First-principles data

- Ca3Zn4As4 [Immm], at 2.5 GPa: PBE theoretical bandgap 0.00 eV
- ordered Ga1.5Al0.5NAs [Cmm2, #35], biaxially strained by +1% in the (001) plane, cell otherwise fixed: PBEsol DOS within ~0.2 eV of E_F 0.128 states/eV per atom, strain energy 2.209 meV per atom, average of the two in-plane principal stresses (tension taken as positive) 2.269 GPa
- w-BN [P63mc]: vdW-DF-C09 theoretical bandgap 5.20 eV; vs experiment: BN (hexagonal, P63/mmc): band gap 6.4 eV (approximate)
- VTaC2 [R-3m, #166], (0001) plane strained biaxially by +1%: LDA (VWN) theoretical bandgap 0.00 eV
- LaCu2 [P6/mmm, #191], 2 GPa: PBE+SOC theoretical bandgap 0.00 eV
- K2InCoF6 [Fm-3m, #225]: PBE DOS within ~0.2 eV of E_F 0.901 states/eV per atom, spin polarisation of the electronic states near the Fermi level -93.09 %, max. atomic spin moment m_s 2.349 Bohr magnetons
- CsRbBa2I6 [P4/mmm], at 2 GPa: PBE theoretical minimum direct energy gap 3.607 eV
- ZrSSe, sheet: PW91 (remark: doubtful) VBM depth below vacuum 5.88 eV
- NaIO2Cl2 [Cmcm, #63]: PBEsol theoretical minimum direct energy gap 2.905 eV
- 4H-Ge [P63/mmc], +2.4% biaxial strain in the (0001) plane: PBE relative change in the (0001) interplanar spacing -0.865 %
- Cu9InSnSb [P4mm, #99]: MACE-MPA-0 (machine-learned potential) C44 32.66 GPa, Poisson's ratio (Hill) 0.363, longitudinal wave speed c_L in a polycrystal 4.111 km/s, v_t (polycrystal) 1.905 km/s, elastic Debye temperature θ_D 261.6 K
- HfTi3O8 [P2/m]: MACE-MPA-0 (machine-learned potential) volume 11.2 Å³ per atom
- ordered Ga0.5Al0.5P0.5Sb0.5 [P3m1, #156]: PBEsol (remark: doubtful) shear modulus (VRH average) 33.61 GPa, polycrystalline Young's modulus (Hill) 85.50 GPa, C11 107.9 GPa, C12 40.52 GPa, C13 30.92 GPa, C33 143.6 GPa
- ordered Ge2.5Si0.5N4 [R-3m, #166]: MACE-MPA-0 (machine-learned potential) (remark: without LO-TO splitting) ω_max(Γ) 804 cm-1
- Ni2GeSi [Pmc21], +1% biaxial strain in the (010) plane: PBE volume 13.1 Å³ per atom
- ordered In0.5Ga0.5Se0.5Te0.5 [P-6m2, #187]: LDA (remark: doubtful: it includes the strain energy of another functional's geometry) formation energy from the elements -0.36 eV atom⁻¹
- NaMgNdHg [F-43m], +1% uniaxial strain along [001]: SevenNet-l3i5 (machine-learned potential) (remark: not the ground state) strain energy 0.001 meV per atom, longitudinal stress in uniaxial tension (+) or compression (−) 0.000 GPa
- GaAlS3 [R-3, #148]: PBEsol theoretical minimum direct energy gap 1.806 eV
- LuNi2B2C [I4/mmm, #139], (110) plane strained biaxially by +1.2%: optB88-vdW DOS within ~0.2 eV of E_F 0.504 states/eV per atom, strain energy 3.464 meV per atom, average of the two in-plane principal stresses (tension taken as positive) 4.609 GPa
- palladosilicide (Pd2Si), 7.5 GPa: PBEsol DOS within ~0.2 eV of E_F 0.214 states/eV per atom
- LiCuIn2Te4 [I-4, #82], (001) plane strained biaxially by +3%: PBE hole effective mass m_h* harmonically averaged over directions 0.204 m₀
- ordered In0.5GaAl0.5O3 [R3, #146]: PBE formation energy from the elements -1.99 eV atom⁻¹
- Ti4Ta2CN [P-3m1, #164]: PBE formation energy from the elements -0.73 eV atom⁻¹
- SnGeSi6 [P-42m], at 1 GPa: PBE (remark: without LO-TO splitting) ω_max(Γ) 465 cm-1
- Na2ZnNbO4 [P-6m2, #187]: PW91 volume 14.4 Å³ per atom
- Ca3CrN3 [P63/m, #176], 5 GPa: LDA max. atomic spin moment m_s 0.005 Bohr magnetons
- Te [Pm-3m], -2% uniaxial strain along [110]: r2SCAN (remark: doubtful) strain energy 0.782 meV per atom
- CoIr2RuSi4 [Pm, #6], 6 GPa: LDA DOS within ~0.2 eV of E_F 0.380 states/eV per atom, max. atomic spin moment m_s 0.001 Bohr magnetons
- ordered W0.5Mo0.5N [Pmm2, #25], -0.75% uniaxial strain parallel to [100]: vdW-DF-cx volume 10.1 Å³ per atom
- K2VCS [P-6m2, #187]: PBE volume 23.1 Å³ per atom
- PbHgSSe [P3m1, #156]: mBJ theoretical minimum direct energy gap 1.294 eV
- CoAuAg2 [Pmm2], on the lattice of IrAuAg2: PBE theoretical bandgap 0.00 eV